Within transition-state theory on r2SCAN+rVV10, the reaction O-H* + Mo(PhEt)2 → O-Mo(PhEt)(PhEt·H)* (Mo(PhEt)2 = bis(ethylbenzene)molybdenum) on amorphous Al2O3 with 7.2 OH per nm² (2.22 nm² cell, gas at 10 Pa) (remark: this method missed its lab check on sticking probabilities; a lower path may exist; one patch of a glass that a learned potential made; other bonds change too; the product can fall back, so it assumes a further step that takes 1 s; the slab has a lower form) is found to have a log₁₀ of the net reaction rate per surface site (s⁻¹) at 150 °C, side reactions ignored of -5.7, a log₁₀ of the net reaction rate per surface site (s⁻¹) at 250 °C, side reactions ignored of -7.6, a log₁₀ of the net reaction rate per surface site (s⁻¹) at 350 °C, side reactions ignored of -8.9 and a log₁₀ of the net reaction rate per surface site (s⁻¹) at 450 °C, side reactions ignored of -9.9.